DFT results

bare Pt(111) slab, one impact of a neutral 14.3 eV Xe atom, target at 0 K, bombarded at 45° to the normal, line of incidence 1.61 and 1.20 Å from two Pt atoms in the top surface plane, when the incident particle experiences the largest force
functional: RPBE on r2SCAN geometries
remark: not checked against measurements; one trajectory, not a mean
potential energy change ΔE_pot from the resting slab and far-off projectile: 5.76 eV

Si(100)-(2×1) surface with all dimers doubly occupied by F (one per dimer atom), one impact of a neutral 25 eV Ar atom, incident along the normal, on a line that passes 1.28 Å from F 1.5 Å above the top and 1.26 Å from Si at the top, slab at 0 K, at the moment of the greatest force on the projectile
functional: RPBE on r2SCAN geometries
remark: not checked against measurements; one trajectory, not a mean
potential energy change ΔE_pot from the resting slab and far-off projectile: 4.91 eV

bare Cu(111), one impact of a neutral 75 eV Ar atom, incident along the normal, aimed at a point 0.1 Å from the highest Cu atom, on a line that passes 0.10 Å from Cu at the top and 1.36 Å from Cu 2.1 Å below the top, slab at 0 K, at the moment of the greatest force on the projectile
functional: RPBE on r2SCAN geometries
remark: not checked against measurements; the pseudopotentials make the closest collision's repulsion too high; one trajectory, not a mean
potential energy change ΔE_pot from the resting slab and far-off projectile: 47.78 eV

bare W(110) slab, one impact of a neutral 5 eV Cl atom, normal impact on a slab at 0 K, aimed 0.1 Å away from the topmost W, with a top W atom 0.10 Å off the incident axis and another W, 2.1 Å deep, 1.48 Å off it, taken when the force acting on the projectile is strongest
functional: PBEsol on r2SCAN geometries
remark: not checked against measurements; one trajectory, not a mean
potential energy change ΔE_pot from the resting slab and far-off projectile: 3.79 eV

ML MoS₂, one impact of a neutral 25 eV Xe atom, incident along the normal, on a line that passes 1.44 Å from S at the top and 1.89 Å from S at the top, slab at 0 K, at the moment of the greatest force on the projectile
functional: RPBE on r2SCAN geometries
remark: not checked against measurements; one trajectory, not a mean
potential energy change ΔE_pot from the resting slab and far-off projectile: 10.48 eV

bare m-HfO₂(1̄11) surface, one impact of a neutral 35 eV Ar atom, incident along the normal, aimed at a point 0.1 Å from the middle of the widest gap between the top atoms, on a line that passes 0.30 Å from O 2.0 Å below the top and 1.78 Å from Hf 1.5 Å below the top, slab at 0 K, at the moment of the greatest force on the projectile
functional: r2SCAN+rVV10 on r2SCAN geometries
remark: not checked against measurements; one trajectory, not a mean
potential energy change ΔE_pot from the resting slab and far-off projectile: 17.16 eV

(0001) plane of graphite, one impact of a neutral 5 eV Ar atom, target at 0 K, bombarded at 60° to the normal, line of incidence 1.42 and 1.17 Å from two C atoms in the top surface plane, when the incident particle experiences the largest force
functional: PBEsol on r2SCAN geometries
remark: not checked against measurements; one trajectory, not a mean
potential energy change ΔE_pot from the resting slab and far-off projectile: 0.94 eV

(2×1)-reconstructed Si₀.₅Ge₀.₅(100) surface with every dimer atom capped by a single Cl, one impact of a neutral 25 eV Ar atom, incident along the normal, on a line that passes 1.58 Å from Cl 1.9 Å above the top and 1.82 Å from Si 2.5 Å below the top, slab at 0 K, at the moment of the greatest force on the projectile
functional: r2SCAN
remark: not checked against measurements; one trajectory, not a mean
potential energy change ΔE_pot from the resting slab and far-off projectile: 6.20 eV

bare Mo(110) slab, one impact of a neutral 5 eV F atom, normal impact on a slab at 0 K, aimed 0.1 Å away from the topmost Mo, with a top Mo atom 0.10 Å off the incident axis and another Mo, 2.1 Å deep, 1.47 Å off it, taken when the force acting on the projectile is strongest
functional: RPBE on r2SCAN geometries
remark: not checked against measurements; one trajectory, not a mean
potential energy change ΔE_pot from the resting slab and far-off projectile: 4.61 eV

rearranged form of amorphous SiO2 with F, one impact of a neutral 35 eV Ar atom, incident along the normal, aimed at a point 0.1 Å from the middle of the widest gap between the top atoms, on a line that passes 1.84 Å from F 0.5 Å below the top and 1.56 Å from O 1.2 Å below the top, slab at 0 K, at the moment of the greatest force on the projectile
functional: PBEsol on r2SCAN geometries
remark: not checked against measurements; one trajectory, not a mean; a learned potential made the glass
potential energy change ΔE_pot from the resting slab and far-off projectile: 15.96 eV